Computed values

Task: estimate the EV93 result for Bi₃Sb₅O₄S₈ (No. 44).
Answer: median ħω of optical transitions 2.146 eV

Q: What does GGA-PBEsol give for a neutral S-on-Se antisite in Rb4SSe (P4/mmm) (48-atom cell, from the pure elements)?
A: The defect formation enthalpy ΔH_f is 0.04 eV.

Q: What does HSE give for the (101) surface of Nb4NiAs (P4/mcc) (3.9 Å film) (remark: doubtful: it includes the strain energy of another functional's geometry)?
A: The surface energy σ is 1.99 J/m^2.

Task: estimate the r²SCAN result for the (100) surface plane of α-V₂O₅ (t_film = 5.3 Å).
Answer: EA 5.84 eV
Experimentally, V2O5 (Pmmn) has an electron affinity of 6.46 eV.

Q: What does HISS give for gadolinium replacing lanthanum (Gd_La) in PdLa₂O₂ (No. 139) (substituted fraction x = 1/10) (remark: doubtful)?
A: The net spin magnetization integrated over the cell is 7.5 μB and the maximum atom-resolved spin moment is 6.944 μB.

Task: estimate the LDA result for a neutral missing sulfur atom (v_S) (5-fold site) in ordered Sn₀.₄Ge₀.₆S₀.₄Se₀.₆ (No. 8) (50-site supercell, all Δμ = 0 relative to the elemental phases) (remark: doubtful: it includes the strain energy of another functional's geometry).
Answer: defect formation enthalpy ΔH_f 2.19 eV

Q: What does LDA give for Ga₂Ni₂Sr (No. 139)?
A: The density of states within about 0.2 eV of the Fermi energy is 0.708 states/eV per atom.

Task: estimate the r2SCAN+D3(BJ)+SOC result for the (110) surface plane of Hg₂Ba (No. 74) (t_film = 10.8 Å) (remark: doubtful: it includes the strain energy of another functional's geometry).
Answer: surface energy σ 0.73 J/m^2

Task: estimate the MACE-MPA-0 (machine-learned potential) result for V₃SeS₃ (No. 8).
Answer: formation energy -0.91 eV/atom

Task: estimate the HSE result for vanadium replacing silicon in high-temperature BaSiO₃ (substituted fraction x = 1/8).
Answer: cell parameter a 4.572 Å, b 5.640 Å, lattice parameter c 12.64 Å, mean dopant–neighbour distance over the 4 closest atoms 1.786 Å and relative change in mean atomic volume 0.688 %

Task: estimate the AM05 result for the (100) surface plane of Bi₂GaBa₇O₂ (No. 139) (t_film = 7.9 Å).
Answer: density of states within about 0.2 eV of the Fermi energy 0.558 states/eV per atom

Q: What does r²SCAN give for Ni₂PtCo₃ (No. 156)?
A: The formation energy is 0.04 eV/atom.

Q: What does GGA-PBEsol give for silver replacing iridium (Ag_Ir) in Ga₂ZnIr₃Mg₃ (No. 189) (substituted fraction x = 1/9)?
A: The substitutional energy is 0.83 eV.

Q: What does r²SCAN give for MoTa₃Nb₁₂ (No. 38)?
A: The average distance between Ta and its 8 nearest neighbours is 2.864 Å.

Task: estimate the HSE result for a film with its surfaces parallel to the (010) planes of PdMgF₄ (~13 Å thick ({110} of the parent tetragonal lattice)).
Answer: calculated band gap E_g 0.00 eV

Q: What does r²SCAN give for neutral manganese on the platinum site (Mn_Pt) (site 4 of 5) in Pt₁₂Mn₃Hf (No. 123) (periodic cell with 32 atoms)?
A: The density of states within about 0.4 eV of the Fermi energy is 0.572 states/eV per atom, the DOS spin polarization near E_F is 19.46 %, the net spin magnetization integrated over the cell is 32.44 μB and the maximum atom-resolved spin moment is 4.190 μB.